Simulation summary

Q: What does RPBE//r2SCAN+rVV10 give for the etch step (*Si)2(*SiF)GeF + HF(g) → (*Si)(*SiF)GeF2 + *SiH (HF breaking the Ge-Si back bond; Ge in place of the reacting Si atom) on Si(100)-(2×1), with one F on each dimer atom (1.18 nm² cell) (remark: not checked against measurements)?
A: The adsorption energy before reaction (negative if bound) is -0.13 eV and the energy of the product relative to the separated reactants is 0.51 eV.

Q: What does r2SCAN+rVV10 give for the etch step (*O)2Si(OH)2 + H2O(g) → (*O)Si(OH)3 + *OH (H2O breaking the Si-O back bond, with a neighbouring group of the surface as the proton's relay) on hydroxylated α-quartz SiO₂(0001) (9.7 geminal silanols/nm²) (1.44 nm² cell) (remark: not checked against measurements)?
A: The reactant adsorption energy (negative if bound) is -0.54 eV, the energy change on forming the product from the separated reactants is 0.81 eV and the reaction energy ΔE at the best site identified (product minus isolated reactants) is 0.04 eV.